Simulation summary

1. reaction Rh(C2H4)2(Cp)* → Rh(cyclo[CCHCHCHCH])(C2H4)2* + H* on Si-terminated MnP-type RhSi(011) (axes b < a < c): harmonic transition-state theory on RPBE//rev-vdW-DF2 log10 of the reverse rate coefficient in s⁻¹ per surface site at 300 °C, for unit coverages of the reacting species 5.5, log10 of the reaction probability per gas-surface collision at 300 °C -13.5
2. 4-layer stack of InSe in AbbA BccB AbbA BccB stacking, sites lettered from the bottom, anions in capitals, doped by two symmetric gates, carriers at 300 K, atoms held fixed: rev-vdW-DF2 with spin-orbit coupling (remark: not checked against measurements) fraction of the doped electrons in layer 3 from the bottom at n = 1×10¹³ cm⁻² 0.26, fraction of the doped electrons in layer 4 from the bottom at n = 1×10¹³ cm⁻² 0.23, fraction of the doped electrons in layer 1 from the bottom at n = 3×10¹³ cm⁻² 0.25, fraction of the doped electrons in layer 2 from the bottom at n = 3×10¹³ cm⁻² 0.25, fraction of the doped electrons in layer 3 from the bottom at n = 3×10¹³ cm⁻² 0.24, fraction of the doped electrons in layer 4 from the bottom at n = 3×10¹³ cm⁻² 0.26
3. C at the coincidence interface of Al(111) with Al2-terminated α-Al2O3(0001), most stable interstitial site, one solute atom per 0.83 nm², matched at 3:1 surface cells, rotated by 30°, Al2O3 strained by 2.8% and 2.8%: r2SCAN (remark: not checked against measurements; an idealized interface, with no sites tried inside the Al2O3; the interface's composition is only metastable; a lower, rearranged form isn't counted) segregation energy with respect to the interstitial solute in bulk Al (negative if bound) -0.68 eV
4. the reaction Ti(Cp)* → Ti(cyclo[CCHCHCHCH])* + H* on Si/Ti-terminated C54-TiSi2(131) (axes a < b < c): RPBE//rev-vdW-DF2 (remark: this method puts whole depositions too far uphill) reaction energy at infinite separation of the adsorbed species 0.66 eV
5. BHF adsorbed on Pt(111): rev-vdW-DF2 (remark: this method missed its lab check) formation energy relative to BH3(g), HF(g) and H2(g) -2.58 eV
6. Ru(dmbd)(CO)3 adsorbed on Ru(0001) precovered with 7.5 H per nm², 1.59 nm² cell, dmbd: 2,3-dimethylbutadiene: RPBE//rev-vdW-DF2 (remark: the same calculation in rev-vdW-DF2 missed its lab check on clean surfaces; a ligand is bound by another atom than usual) chemisorption or physisorption energy (negative if bound) -0.57 eV
7. SrAuIn [Pnma], r2SCAN structure, axes b < a < c: LAK + Boltzmann transport with a constant mean free path (remark: not checked against measurements) transverse ordinary magnetoresistance Δρ/ρ0 (three-axis mean, B × mean free path = 100 T·nm) 2.5 %, transverse ordinary magnetoresistance Δρ/ρ0 (three-axis mean, B × mean free path = 1000 T·nm) 63 %, ordinary (orbital) longitudinal magnetoresistance averaged over three axes at a field–mean-free-path product of 100 T nm 1.0 %, ordinary (orbital) longitudinal magnetoresistance averaged over three axes at a field–mean-free-path product of 1000 T nm 20 %
8. pseudomorphic Cu on graphene: rev-vdW-DF2 (remark: the same calculation in r2SCAN+rVV10 missed its lab check on wetting) formation energy per atom of monolayer 1 relative to the unstrained bulk metal (negative = wetting) 0.76 eV, incremental formation energy per atom of layer 2 vs. unstrained bulk metal 0.19 eV, incremental formation energy per atom of layer 3 vs. unstrained bulk metal 0.03 eV, change in surface energy on adding the first monolayer, relative to the bulk metal 2.31 J m⁻², first-layer binding energy per atom with respect to isolated gas-phase atoms (positive if bound) 2.84 eV
9. Al diffusion along the Σ5(210)[001] STGB in fcc Cu: PBEsol (remark: the same calculation in r2SCAN missed its lab check) diffusion barrier of the Al_CuV_Cu pair along [001] 0.57 eV, diffusion barrier of the Al_CuV_Cu pair along [1-20] 0.57 eV, Em^[001] (Al interstitial/interstitialcy) 0.76 eV, Em^[1-20] (Al interstitial/interstitialcy) 0.99 eV
10. the gas-phase protolysis Ni(CH2CHCH2)2 + HCOOH → Ni(CH2CHCH2)(HCOO) + CH3CHCH2: ωB97X-D3(BJ) entropy of the singlet transition state relative to the separated reactants at 298 K and 1 bar -170.7 J/(mol K), ZPE contribution to ΔH‡ relative to the separated reactants on the singlet surface -6.3 kJ/mol
11. Me3Ga on the clean (111) face of Cu2O, coverage 0.81 per nm², intact: HSE06-D3//r2SCAN+rVV10 (remark: not checked against measurements; partly dissociated, with a bond stretched by over 18%; at best metastable, as a reacted form is lower in r2SCAN+rVV10) E_slab+ads − E_slab − E_ads,free -1.95 eV
12. CH3C(CH)(CH3)N adsorbed on Si-terminated hexagonal MoSi2(10-11): rev-vdW-DF2 minimum adsorbate–surface C–Si distance 1.91 angstrom, minimum adsorbate–surface N–Si distance 1.79 angstrom, minimum adsorbate–surface N–Mo distance 2.30 angstrom, longest C-C bond length in the adsorbate 1.54 angstrom, intramolecular C–N bond length of the adsorbed species 1.49 angstrom
13. Ne + W system (two neutral atoms in free space), lowest electronic state found, relative to the separate atoms: scalar-relativistic Hartree-Fock (remark: not checked against measurements; lacks spin-orbit coupling, which matters here) interaction energy at a separation of 2.4 Å 0.623 eV, interaction energy at a separation of 2.6 Å 0.379 eV, interaction energy at a separation of 2.8 Å 0.232 eV, interaction energy at a separation of 3 Å 0.142 eV
14. 2H-MoSe2 [P63/mmc], interstitial Si: r2SCAN+rVV10 with HSE06 band edges (remark: a lower state may be missing) zero-phonon line for hole capture in charge state -2 0.77 eV, lattice reorganization energy λ (h⁺ capture, initial q = -2) 0.08 eV, mean phonon energy Eph for capture of a hole by the -2 charge state 19 meV, lower-bound Huang-Rhys factor for capture of a hole by the defect with charge -2 4.4, classical barrier for nonradiative hole capture in charge state -2 1.43 eV, emission FWHM at room temperature for hole capture in charge state -2 0.16 eV
15. c-Si (Fd-3m) at a substitutional Tl doping level of 7.7×10²⁰ cm⁻³ (atomic fraction 1.56%), periodic array of neutral dopants, at the undoped r2SCAN lattice, no spin-orbit coupling: TASK on r2SCAN geometries (remark: not checked against measurements) depth of EF below the valence-band edge for rigid undoped-host bands with the same hole count 0.290 eV, electronic density of states at EF from the undoped band structure, held rigid with the same number of valence band holes 4.2e+21 per eV per cm³
16. SiBr2I* → SiBr2* + I* on the Si-terminated TaSi2(10-12) surface: optB88-vdW//rev-vdW-DF2 (remark: the same calculation in rev-vdW-DF2 missed its lab check) forward activation barrier from the adsorbed reactant 0.08 eV
17. InGaZnO4 quenched into the amorphous state at 3 K ps⁻¹, 96 O atoms, defect-free, quenched sample 8: r2SCAN (remark: not checked against measurements; a learned potential made the glass) mean initial-state O 1s BE of the 12 atoms with a first shell of 1 In, 1 Ga and 1 Zn minus that of all O atoms -0.16 eV, mean initial-state O 1s BE of the 9 atoms with a first shell of 1 In, 1 Ga and 2 Zn minus that of all O atoms 0.02 eV, average initial-state O 1s binding energy shift of the 3 atoms bonded to 1 In and 3 Zn, relative to the average over all O atoms -0.10 eV
18. a-TiO2 with a surface OH coverage of 4.1 per nm², reaction HfCl4 → HfCl4* (between the inhibitors) at a full inhibitor layer of trimethoxy(propyl)silane (bound by Si(nPr)(OMe)3 + H* → SiC5H13O2* + CH4O; 2.0 per nm²), 1.46 nm² cell, gas at 10 Pa: transition-state theory on rev-vdW-DF2//r2SCAN+rVV10 (remark: not checked against measurements; from a constrained structure, not a true saddle; one patch of a glass that a learned potential made; the top may be a constrained point on the way into the layer; with estimated vibrations) log10 k_fwd (k_fwd in s⁻¹, adsorbed reactant) at 250 °C 4.1
19. the gas-phase dissociation VO2F⁻ → VO2 + F⁻: ωB97M-V//ωB97X-D3(BJ) (remark: not checked against measurements; unsure, as CCSD(T) disagrees) dissociation energy D_0 5.15 eV
20. MoH2(EtCp)2 adsorbed on Mo(110): optB88-vdW//rev-vdW-DF2 (remark: the same calculation in rev-vdW-DF2 missed its lab check on binding energies) adsorption free energy in the harmonic approximation at 200 °C and 10 Pa -3.34 eV, adsorption free energy in the harmonic approximation at 300 °C and 10 Pa -3.04 eV, adsorption free energy in the harmonic approximation at 400 °C and 10 Pa -2.76 eV
21. unsupported (010) thin film of β-phase (C2/m) Ga2O3 with a thickness of 7 cation layers, indexed on a 12.2 × 3.0 × 5.8 Å cell, bare: LDA on r2SCAN+rVV10 geometries (remark: not checked against measurements; it may have no barrier to the lower form; only metastable) specific surface energy (mean of both faces) 1.77 J m⁻², energy relative to the bulk β (C2/m) phase 547.0 meV per cation, absolute value of the vacuum-level discontinuity across the film 0.19 eV
22. antipolar orthorhombic (Pbca) HfO2 with Mg on 6.25% of the cation sites and compensating vacancies on 3.12% of the O sites, stress-free, one quasi-random Hf30Mg2O62 cell: r2SCAN (remark: not checked against measurements) minimum pseudocubic lattice parameter 5.011 angstrom, bpc (apc ≤ bpc ≤ cpc) 5.074 angstrom, longest cell edge in the pseudocubic setting 5.204 angstrom
23. reaction Al(CH3CH(CH2)CH3)(N(CH3)2)* → Al(N(CH3)2)* + CH3CH(CH2)CH3* on Al/Sc-terminated Al3Sc(111): harmonic transition-state theory on optB88-vdW//rev-vdW-DF2 (remark: the same calculation in rev-vdW-DF2 missed its lab check on barriers; the barrier may be too low, as DFT didn't follow the whole path) log₁₀ of the forward rate constant kf (s⁻¹) at 200 °C -2.4, log₁₀ of the forward rate constant kf (s⁻¹) at 300 °C 0.2, log₁₀ of the forward rate constant kf (s⁻¹) at 400 °C 2.1, log10 of the reverse rate coefficient in s⁻¹ per surface site at 300 °C, for unit coverages of the reacting species 5.5
24. the gas-phase dissociation Te(CF3)Cl⁺ → TeCl + CF3⁺: ωB97M-V//ωB97X-D3(BJ) (remark: not checked against measurements) dissociation energy D_0 1.92 eV